Simulation summary

Compound, Space group, System, Theory, Average distance between the defect O atom and 3 neighboring Al atoms [Å], Total spin magnetic moment [Bohr magnetons]
wurtzite AlN, P63mc, "O on N's site next to a vacancy of Al, charge -1, C1 but nearly Cs symmetry", DFT (r2SCAN), 1.821, 1